Computed values

| Compound | Functional | Remark | Result |
|---|---|---|---|
| elementary step Rh(C2H4)Cl2* + * → RhCl2* + C2H4* on Rh(111) | r2SCAN+rVV10//rev-vdW-DF2 | the same calculation in rev-vdW-DF2 missed its lab check; the slab's lower magnetic state isn't used | forward activation barrier from the adsorbed reactant 0.41 eV |
| decomposition of adsorbed Hf(NH3)Cl2 to adsorbed HfCl2 and adsorbed NH3 on Hf/N-terminated HfN(100) | rev-vdW-DF2 | this method missed its lab check; the program warned about an electronic state | forward activation barrier from the adsorbed reactant 0.82 eV |
| reaction Ti(CH3CH(CH3)O)3(CH3C(CH3)O)* → Ti(CH3CH(CH3)O)3* + CH3C(CH3)O* on Al-terminated Al3Ti(110) | RPBE//rev-vdW-DF2 | - | forward activation barrier from the adsorbed reactant 0.92 eV |
| *CH2CNHCH → *CH2CNHC + *H over Ru(0001) | RPBE//rev-vdW-DF2 | - | forward activation barrier from the adsorbed reactant 0.53 eV |
| Al(N(CH3)2)2F* decomposition to Al(N(CH3)2)F* and N(CH3)2* on the Al-terminated (100) surface of RuAl | rev-vdW-DF2 | this method missed its lab check | forward activation barrier from the adsorbed reactant 1.31 eV; saddle-point energy with respect to the gaseous reactant -2.11 eV |
| AlF3* → AlF2* + F* step on the Al-terminated γ-TiAl(110) slab | rev-vdW-DF2 | this method missed its lab check | forward activation barrier from the adsorbed reactant 0.71 eV; saddle-point energy with respect to the gaseous reactant -1.47 eV |
| *MoO(OH) → *MoO2 + *H over Mo(110) | optB88-vdW//rev-vdW-DF2 | the same calculation in rev-vdW-DF2 missed its lab check | forward activation barrier from the adsorbed reactant 0.68 eV |
| surface decomposition of N(CH3)2* to CH3NCH2* + H* on the Al termination of Al3Ta(110) | rev-vdW-DF2 | this method missed its lab check | forward activation barrier from the adsorbed reactant 1.40 eV |